[PBEsol] trigonal BaSrAg2P2 in P-3m1: volume = 23.7 Å³ per atom
[AM05] cubic CaLi2In in Fm-3m: density of states within about 0.2 eV of the Fermi level = 0.663 states/eV per atom, mean Fermi velocity = 4.083 10⁵ m/s
[PBEsol] rhombohedral Mn3Ag3O4 in R-3m (remark: not the ground state): density of states within about 0.2 eV of the Fermi level = 0.362 states/eV per atom, spin polarisation near the Fermi level = -72.12 %, elastic constant C11 = 45.37 GPa, elastic constant C12 = 43.79 GPa, elastic constant C13 = 27.55 GPa, elastic constant C33 = 62.99 GPa
[HSE06] tetragonal Ti6Ru2CoNiCu2 in I4mm: calculated band gap = 0.00 eV